compound  case  method  remark  valence band maximum of the slab's upper half relative to vacuum [eV]  lowest unoccupied state in the upper half of the slab, referenced to the vacuum level [eV]
I-covered Si(100) at 5.1 I atoms/nm², starting from the clean p(2×2) buckled-dimer surface  1.18 nm² cell  HSE06//r2SCAN+rVV10  r2SCAN+rVV10 missed its lab check on level shifts  -5.79  -4.41